{"compound": "PbCrSeO6", "space_group": "C2", "method": "r2SCAN", "magnetic moment per atom [μB per atom]": 0.00}
{"compound": "CeAm2O4", "space_group": "Pbam", "method": "r²SCAN+U", "magnetic moment per atom [μB per atom]": 2.00}
{"compound": "Ra2CeUO6", "space_group": "Fm-3m", "method": "r²SCAN+U", "magnetic moment per atom [μB per atom]": 0.00}
{"compound": "Ba2BiIrO6", "space_group": "Fm-3m", "method": "r2SCAN", "magnetic moment per atom [μB per atom]": 0.20}
{"compound": "La2YMg5", "space_group": "I4/mmm", "method": "r2SCAN", "magnetic moment per atom [μB per atom]": 0.05}
{"compound": "TiNiRhGa", "space_group": "F-43m", "method": "r2SCAN", "magnetic moment per atom [μB per atom]": 0.00}
{"compound": "NiCoTe6", "space_group": "R-3", "method": "r2SCAN", "magnetic moment per atom [μB per atom]": 0.00}
{"compound": "Sc3Ni8Pt", "space_group": "R3m", "method": "r2SCAN", "magnetic moment per atom [μB per atom]": 0.14}
{"compound": "BiMg2CrO6", "space_group": "Cmcm", "method": "r²SCAN+U", "magnetic moment per atom [μB per atom]": 0.10}
{"compound": "CsCl-type YbPd", "method": "r2SCAN", "magnetic moment per atom [μB per atom]": 0.00}
{"compound": "Nb14WFe", "space_group": "P4/mmm", "method": "r2SCAN", "magnetic moment per atom [μB per atom]": 0.06}
{"compound": "CaHfRuO6", "space_group": "P-31c", "method": "r2SCAN", "magnetic moment per atom [μB per atom]": 0.22}
{"compound": "NaYbCl4", "space_group": "P2/c", "method": "r²SCAN+rVV10", "magnetic moment per atom [μB per atom]": 0.00}
{"compound": "Co5Ga6", "space_group": "Immm", "method": "r2SCAN", "magnetic moment per atom [μB per atom]": 0.00}
{"compound": "Cs2KUTe4", "space_group": "P2/m", "method": "r²SCAN+rVV10", "magnetic moment per atom [μB per atom]": 0.00}
{"compound": "Sr2GaTiO6", "space_group": "Fm-3m", "method": "r2SCAN", "magnetic moment per atom [μB per atom]": 0.10}